{"formula": "Ga3AlP2As2", "sg": "R3m, rhombohedral", "case": "neutral phosphorus self-interstitial, 32-atom simulation cell", "xc": "PBE", "largest displacement magnitude among host-lattice atoms [Å]": 0.654}
{"formula": "sodium lithium niobium oxide (NaLiNb2O6)", "sg": "R3, rhombohedral", "case": "neutral lithium self-interstitial, 40-atom simulation cell", "xc": "PBE", "largest displacement magnitude among host-lattice atoms [Å]": 0.453}
{"formula": "Ti3Mo3C2P4", "sg": "P-3m1", "case": "neutral Ti interstitial, 48-atom cell", "xc": "r²SCAN", "largest displacement magnitude among host-lattice atoms [Å]": 1.800}
{"formula": "B1 indium mononitride", "case": "neutral boron in an interstitial position, 32-atom simulation cell", "xc": "PBE", "largest displacement magnitude among host-lattice atoms [Å]": 0.727}
{"formula": "γ-gallium monoselenide", "case": "neutral selenium self-interstitial, 64-atom simulation cell, +2% equibiaxial strain parallel to (0001)", "xc": "PBE+D3(BJ)", "largest displacement magnitude among host-lattice atoms [Å]": 1.054}
{"formula": "Pd2Pt2GeSi3", "sg": "Pm, monoclinic", "case": "neutral silicon self-interstitial, 32-atom simulation cell", "xc": "PBE", "largest displacement magnitude among host-lattice atoms [Å]": 1.681}
{"formula": "Hf4C3N", "sg": "Pm-3m", "case": "neutral Hf interstitial, 32-atom cell", "xc": "PBE", "largest displacement magnitude among host-lattice atoms [Å]": 0.530}
{"formula": "HgGeSb2Te5", "sg": "P3m1, trigonal", "case": "neutral antimony self-interstitial, 36-atom simulation cell", "xc": "rev-vdW-DF2", "largest displacement magnitude among host-lattice atoms [Å]": 0.436}
{"formula": "barium strontium indium arsenide (BaSrIn4As4)", "sg": "P-3m1, trigonal", "case": "neutral barium self-interstitial, 30-atom simulation cell", "xc": "PBE", "largest displacement magnitude among host-lattice atoms [Å]": 0.438}
{"formula": "barium strontium fluoride (BaSr3F8)", "sg": "Pm-3m, cubic", "case": "neutral barium self-interstitial, 24-atom simulation cell", "xc": "r²SCAN", "largest displacement magnitude among host-lattice atoms [Å]": 0.317}
{"formula": "HfZrGeSnO8", "sg": "I-4", "case": "neutral H interstitial, 24-atom cell", "xc": "PBEsol", "largest displacement magnitude among host-lattice atoms [Å]": 0.176}
{"formula": "barium strontium cadmium phosphide (BaSrCd4P4)", "sg": "C2/m, monoclinic", "case": "neutral copper in an interstitial position, 30-atom simulation cell", "xc": "r²SCAN", "largest displacement magnitude among host-lattice atoms [Å]": 0.239}
{"formula": "Sn2GeSiO8", "sg": "Cmm2, orthorhombic", "case": "neutral oxygen self-interstitial, 48-atom simulation cell", "xc": "PBEsol", "largest displacement magnitude among host-lattice atoms [Å]": 0.524}
{"formula": "indium gallium aluminum nitride (In2Ga3AlN6)", "sg": "Cm, monoclinic", "case": "neutral aluminum self-interstitial, 36-atom simulation cell", "xc": "PBE", "largest displacement magnitude among host-lattice atoms [Å]": 1.026}
{"formula": "MgGeFe4O8", "sg": "F-43m, cubic", "case": "neutral oxygen-site vacancy (next to 1 Ge), 28-atom simulation cell", "xc": "PBEsol", "largest displacement magnitude among host-lattice atoms [Å]": 0.178}
{"formula": "Ba3SnS5", "sg": "I4/mcm", "case": "neutral S vacancy (6-fold site), 36-atom cell", "xc": "PBEsol", "largest displacement magnitude among host-lattice atoms [Å]": 0.535}
{"formula": "IrO2 (iridium(IV) oxide)", "sg": "P4_2/mnm, tetragonal", "case": "neutral hydrogen in an interstitial position, 24-atom simulation cell", "xc": "PBEsol", "largest displacement magnitude among host-lattice atoms [Å]": 0.302}
{"formula": "Mg5S4Te", "sg": "R-3m, rhombohedral", "case": "neutral copper in an interstitial position, 30-atom simulation cell", "xc": "PBEsol", "largest displacement magnitude among host-lattice atoms [Å]": 0.196}
{"formula": "tungsten molybdenum rhenium sulfide (W2MoReS8)", "sg": "Pmm2, orthorhombic", "case": "neutral molybdenum self-interstitial, 24-atom simulation cell", "xc": "PBE+D3(BJ)", "largest displacement magnitude among host-lattice atoms [Å]": 1.172}
{"formula": "Ga4Al2N5P", "sg": "P3m1, trigonal", "case": "neutral aluminum-site vacancy (next to 1 N), 36-atom simulation cell", "xc": "r²SCAN", "largest displacement magnitude among host-lattice atoms [Å]": 0.656}
{"formula": "tungsten zirconium sulfide (WZrS4)", "sg": "P-6m2, hexagonal", "case": "neutral tungsten self-interstitial, 24-atom simulation cell", "xc": "PBE+D3(BJ)", "largest displacement magnitude among host-lattice atoms [Å]": 2.679}
{"formula": "magnesium zinc oxide (MgZn4O5)", "sg": "I-4, tetragonal", "case": "neutral oxygen self-interstitial, 30-atom simulation cell", "xc": "PBEsol", "largest displacement magnitude among host-lattice atoms [Å]": 0.821}
{"formula": "InGa2SbAs2", "sg": "P3m1, trigonal", "case": "neutral gallium self-interstitial, 24-atom simulation cell", "xc": "LDA", "largest displacement magnitude among host-lattice atoms [Å]": 0.140}
{"formula": "layered hexagonal aluminium nitride", "case": "neutral lithium in an interstitial position, 32-atom simulation cell", "xc": "PBE", "largest displacement magnitude among host-lattice atoms [Å]": 0.120}
{"formula": "zirconium hafnium nitride (ZrHf2N4)", "sg": "Pm, monoclinic", "case": "neutral nitrogen self-interstitial, 28-atom simulation cell", "xc": "PBE", "largest displacement magnitude among host-lattice atoms [Å]": 0.175}
{"formula": "lanthanum yttrium oxide (La5YO9)", "sg": "Cm, monoclinic", "case": "neutral lithium in an interstitial position, 30-atom simulation cell", "xc": "PBEsol", "largest displacement magnitude among host-lattice atoms [Å]": 0.236}
{"formula": "TaMoSe4", "sg": "P-6m2", "case": "neutral Ta interstitial, 24-atom cell", "xc": "r2SCAN+D3(BJ)", "largest displacement magnitude among host-lattice atoms [Å]": 0.199}
{"formula": "NaSbSSe", "sg": "R3m, rhombohedral", "case": "neutral hydrogen in an interstitial position, 28-atom simulation cell", "xc": "PBE", "largest displacement magnitude among host-lattice atoms [Å]": 0.666}
{"formula": "alpha-aluminum(III) oxide", "case": "neutral oxygen self-interstitial, 40-atom simulation cell", "xc": "PBE", "largest displacement magnitude among host-lattice atoms [Å]": 0.731}
{"formula": "gallium scandium nitride (Ga2ScN3)", "sg": "P6_3mc, hexagonal", "case": "neutral fluorine in an interstitial position, 48-atom simulation cell", "xc": "PBE", "largest displacement magnitude among host-lattice atoms [Å]": 0.130}
{"formula": "magnesium zinc sulfide (Mg6ZnS7)", "sg": "R-3m, rhombohedral", "case": "neutral hydrogen in an interstitial position, 42-atom simulation cell", "xc": "PBE", "largest displacement magnitude among host-lattice atoms [Å]": 0.331}
{"formula": "C14 HfAl2", "sg": "P6_3/mmc, hexagonal", "case": "neutral boron in an interstitial position, 36-atom simulation cell", "xc": "r²SCAN", "largest displacement magnitude among host-lattice atoms [Å]": 0.560}